formula; symmetry; system; theory; result
Ac-Rh-Ir compound Ac₄RhIr₂; No. 12; 193Ir Mössbauer spectrum; r²SCAN; "Mössbauer quadrupole splitting of iridium -2.60 mm/s; EFG Vzz (Ir) -16.8 ×10²¹ V/m²; Ir-site field-gradient asymmetry parameter 0.07"
Sc-Au-Zn compound Sc₂Au₂Zn; No. 127; 197Au Mössbauer spectrum; r²SCAN; "Mössbauer quadrupole splitting of gold 2.22 mm/s; EFG Vzz (Au) 20.1 ×10²¹ V/m²; Au-site field-gradient asymmetry parameter 0.50"
Ni-Rh-Ir compound Ni₃Rh₄Ir; No. 12; 193Ir Mössbauer spectrum; r²SCAN; "Mössbauer quadrupole splitting of iridium -0.46 mm/s; EFG Vzz (Ir) -2.73 ×10²¹ V/m²; Ir-site field-gradient asymmetry parameter 0.71"
Ca-Ir-Ga compound Ca₈IrGa₂; No. 12; 193Ir Mössbauer spectrum; r²SCAN; "Mössbauer quadrupole splitting of iridium 1.08 mm/s; EFG Vzz (Ir) 6.94 ×10²¹ V/m²; Ir-site field-gradient asymmetry parameter 0.17"
Rh-Pd-Au compound RhPd₈Au₂; No. 12; 197Au Mössbauer spectrum; r²SCAN; "Mössbauer quadrupole splitting of gold -0.22 mm/s; EFG Vzz (Au) -2.07 ×10²¹ V/m²; Au-site field-gradient asymmetry parameter 0.14"
bismuth magnesium iridium oxide BiMgIrO₆; No. 163; 193Ir Mössbauer spectrum; r²SCAN; "Mössbauer quadrupole splitting of iridium 0.78 mm/s; EFG Vzz (Ir) 5.07 ×10²¹ V/m²; Ir-site field-gradient asymmetry parameter 0.00"
Sr-Ag-Au-Ga compound SrAgAuGa₂; No. 44; 197Au Mössbauer spectrum; r²SCAN; "Mössbauer quadrupole splitting of gold 2.18 mm/s; EFG Vzz (Au) 20.4 ×10²¹ V/m²; Au-site field-gradient asymmetry parameter 0.20"
gadolinium iridium chloride Gd₆IrCl₁₀; No. 2; 193Ir Mössbauer spectrum; r2SCAN+rVV10; "Mössbauer quadrupole splitting of iridium 7.24 mm/s; EFG Vzz (Ir) 45.7 ×10²¹ V/m²; Ir-site field-gradient asymmetry parameter 0.40"
La-Ir-Au-Sn compound LaIrAuSn₂; No. 11; 193Ir Mössbauer spectrum; r²SCAN; "Mössbauer quadrupole splitting of iridium 0.14 mm/s; EFG Vzz (Ir) 0.87 ×10²¹ V/m²; Ir-site field-gradient asymmetry parameter 0.31"
ScAuAl2; Cmcm; 197Au Mössbauer spectrum; r²SCAN; "Mössbauer quadrupole splitting of gold 2.54 mm/s; EFG Vzz (Au) 23.9 ×10²¹ V/m²; Au-site field-gradient asymmetry parameter 0.18"
YAuGeTe₃; No. 63; 197Au Mössbauer spectrum; r2SCAN+rVV10; "Mössbauer quadrupole splitting of gold -0.32 mm/s; EFG Vzz (Au) -2.87 ×10²¹ V/m²; Au-site field-gradient asymmetry parameter 0.63"
La2IrPdCu; P4/nmm; 193Ir Mössbauer spectrum; r²SCAN; "Mössbauer quadrupole splitting of iridium 1.48 mm/s; EFG Vzz (Ir) 9.59 ×10²¹ V/m²; Ir-site field-gradient asymmetry parameter 0.00"
silver gold niobium sulfide AgAuNb₂S₄; No. 164; 197Au Mössbauer spectrum; r²SCAN; "Mössbauer quadrupole splitting of gold -4.32 mm/s; EFG Vzz (Au) -40.7 ×10²¹ V/m²; Au-site field-gradient asymmetry parameter 0.00"
rubidium thallium iridium oxide Rb₂TlIrO₄; No. 119; 193Ir Mössbauer spectrum; r²SCAN; "Mössbauer quadrupole splitting of iridium 4.63 mm/s; EFG Vzz (Ir) 30.0 ×10²¹ V/m²; Ir-site field-gradient asymmetry parameter 0.00"
lanthanum palladium gold germanide La₂Pd₄AuGe₃; No. 115; 197Au Mössbauer spectrum; r²SCAN; "Mössbauer quadrupole splitting of gold 1.58 mm/s; EFG Vzz (Au) 14.9 ×10²¹ V/m²; Au-site field-gradient asymmetry parameter 0.00"